DFT results

Task: estimate the DFT-PBEsol result for rock-salt SrSe [Fm-3m] (-0.8% uniaxial strain along [110]).
Answer: bulk modulus K 46 GPa
Measurements on unstrained SrSe (Fm-3m) find a bulk modulus of 45 GPa.